DFT results

## Au1 O3 Se1 (space group P1̄)
r²SCAN+rVV10 results
bulk over shear modulus: 2.02
longitudinal sound speed: 2.50 km/s
transverse sound speed: 1.37 km/s
mean sound speed: 1.52 km/s
Debye temperature: 179 K
minimum lattice thermal conductivity: 0.46 W/(m K)

## Pd3Ag2Sb2 (space group R-3m)
r²SCAN results
remark: metallic, and in good metals electrons carry most of the heat
bulk over shear modulus: 6.37
longitudinal sound speed: 3.59 km/s
transverse sound speed: 1.29 km/s
mean sound speed: 1.47 km/s
Debye temperature: 166 K
minimum lattice thermal conductivity: 0.50 W/(m K)

## Al1 Au2 Y3 (space group P4/mmm)
r²SCAN results
remark: metallic, and in good metals electrons carry most of the heat
bulk over shear modulus: 2.33
longitudinal sound speed: 3.99 km/s
transverse sound speed: 2.08 km/s
mean sound speed: 2.33 km/s
Debye temperature: 243 K
minimum lattice thermal conductivity: 0.56 W/(m K)

## B6 Ce1 Co12 (space group R3̄m)
r²SCAN results
remark: metallic, and in good metals electrons carry most of the heat
bulk over shear modulus: 1.75
longitudinal sound speed: 6.94 km/s
transverse sound speed: 3.95 km/s
mean sound speed: 4.39 km/s
Debye temperature: 610 K
minimum lattice thermal conductivity: 1.8 W/(m K)